| crystal | symmetry | theory | wavelength at the reflectance minimum [nm] | reflectivity at the dip wavelength [%] |
|---|---|---|---|---|
| Ag4InSb | No. 216 | r2SCAN | 640 | 61 |
| Ti4RhC2Se | No. 187 | r2SCAN | 460 | 44 |
| ScRu4Sn3 | I4/mmm | r2SCAN | 410 | 42 |
| La2Sc2Sn2O | No. 139 | r2SCAN | 440 | 39 |
| KCuScS3 | No. 11 | r2SCAN | 720 | 12 |
| Y3Pt8Zn | No. 160 | r2SCAN | 660 | 50 |
| La4AgSe2S | No. 10 | r2SCAN+rVV10 | 530 | 16 |
| Co2NiInN | No. 123 | r2SCAN | 450 | 38 |
| MgHfB4 | No. 71 | r2SCAN | 540 | 41 |
| Sc2PtAlS | No. 129 | r2SCAN | 550 | 39 |
| TiIrPdAl | No. 119 | r2SCAN | 520 | 50 |
| NaIn | No. 227 | r2SCAN | 460 | 67 |
| Y4RhZn2Al | No. 166 | r2SCAN | 520 | 45 |
| La2Pd5Ga4 | No. 69 | r2SCAN | 400 | 38 |
| CaLa2BiN | P4/mmm | r2SCAN+rVV10 | 600 | 12 |
| YAg6Ge2 | No. 123 | r2SCAN | 420 | 40 |
| BaAu2GaGe | No. 129 | r2SCAN | 600 | 59 |
| InSn2GeTe4 | No. 10 | r2SCAN+rVV10 | 510 | 67 |
| NiThI | No. 12 | r2SCAN+rVV10 | 720 | 29 |
| La5Au4In | No. 123 | r2SCAN | 690 | 58 |
| WGa12Al6 | No. 148 | r2SCAN | 420 | 69 |
| ScRu4Ga3 | No. 47 | r2SCAN | 590 | 35 |
| La5YGa6 | Cmmm | r2SCAN | 610 | 60 |
| V3Fe4Al | No. 47 | r2SCAN | 520 | 47 |